Calculated properties

r2SCAN run on Pt9SnSb2 (P2/m) finished: imaginary part of the interband dielectric function at 3 eV = 20, imaginary part of the interband dielectric function at 5 eV = 8.8
r2SCAN run on La3In (No. 194) finished: imaginary part of the interband dielectric function at 3 eV = 12, imaginary part of the interband dielectric function at 5 eV = 5.0